LDA gives NbO in #221 (+0.5% strain applied along the [111] axis) a DOS near EF (about ±0.2 eV) of 0.391 states/eV per atom, a strain energy per atom of 0.301 meV/atom and a uniaxial stress (+ tensile, − compressive) of 1.593 GPa.
SCAN gives NbPt3 in P63/mmc (on the lattice of NbIr3) a DOS near EF (about ±0.2 eV) of 0.595 states/eV per atom.
HSE gives HfIn2Al in I-4m2 a DOS near EF (about ±0.2 eV) of 0.267 states/eV per atom, a Fermi velocity averaged over the Fermi surface of 8.402 10⁵ m/s, a G_VRH of 60.39 GPa, an isotropic Young's modulus in the Voigt–Reuss–Hill (VRH) scheme of 149.3 GPa, an elastic constant C11 of 157.2 GPa and an elastic constant C12 of 85.78 GPa.
LDA gives Hf₂CuIr in #225 a DOS near EF (about ±0.2 eV) of 0.704 states/eV per atom.
HSE predicts that RuCuAl2 in Cm (on the lattice of NiCuAl2) has a DOS near EF (about ±0.2 eV) of 0.232 states/eV per atom and a Fermi velocity averaged over the Fermi surface of 6.654 10⁵ m/s.
rev-vdW-DF2 predicts that Sc6In2O in Fm-3m has a DOS near EF (about ±0.2 eV) of 1.097 states/eV per atom.
BEEF-vdW gives TiHf₂ in #65 a DOS near EF (about ±0.2 eV) of 1.918 states/eV per atom.
WC gives TiV₂Si₆ in #21 a DOS near EF (about ±0.2 eV) of 0.339 states/eV per atom.
MS1 predicts that Ca₂PdCuN₂ in #47 has a DOS near EF (about ±0.2 eV) of 0.329 states/eV per atom.
r²SCAN predicts that TiVZn₄ in #123 has a DOS near EF (about ±0.2 eV) of 0.567 states/eV per atom, a ħω_p (directional average) of 4.831 eV, a ħω_p,ab of 5.251 eV, an unscreened plasma frequency along c of 3.857 eV, a ρ0λ averaged over transport directions of 10.85 10⁻¹⁶ Ω m² and a product of resistivity and electron mean free path in the ab plane of 9.095 10⁻¹⁶ Ω m².
r²SCAN gives YTiSb in #129 a DOS near EF (about ±0.2 eV) of 0.911 states/eV per atom, a ħω_p (directional average) of 2.962 eV, a ħω_p,ab of 3.423 eV, an unscreened plasma frequency along c of 1.700 eV, a ρ0λ averaged over transport directions of 17.02 10⁻¹⁶ Ω m² and a product of resistivity and electron mean free path in the ab plane of 12.78 10⁻¹⁶ Ω m².
AM05 gives ordered MnIn₀.₅Al₀.₅ in #123 a DOS near EF (about ±0.2 eV) of 0.444 states/eV per atom, a Fermi velocity averaged over the Fermi surface of 4.030 10⁵ m/s, a DOS spin polarization near EF of -25.06 % and a largest on-site spin moment of 2.402 Bohr magnetons.